- Al3PAs2 in P3m1, No. 156: SevenNet-l3i5 (machine-learned potential) (remark: without LO-TO splitting) maximum zone-center phonon frequency (no LO-TO splitting) 415 cm^-1
- B2AsSb in P-4m2, -1% biaxial strain in the (001) plane: WC (remark: without LO-TO splitting) maximum zone-center phonon frequency (no LO-TO splitting) 686 cm^-1
- ScAlN2 in R-3m, No. 166: GGA-PBEsol (remark: without LO-TO splitting) maximum zone-center phonon frequency (no LO-TO splitting) 681 cm^-1
- VTiSi2 in Cmmm, No. 65: PET-OMAD-S (machine-learned potential) (remark: without LO-TO splitting) maximum zone-center phonon frequency (no LO-TO splitting) 397 cm^-1